Simulation summary

- Ni5Fe2V [No. 139]: r2SCAN meta-GGA (remark: doubtful) enthalpy of formation -0.10 eV/atom
- SnZr3 [No. 82]: BEEF-vdW enthalpy of formation -0.30 eV/atom
- VGeO4 [No. 82]: DFT-LDA enthalpy of formation -2.16 eV/atom
- TaGd6O12 [No. 148]: DFT (PBEsol) enthalpy of formation -3.43 eV/atom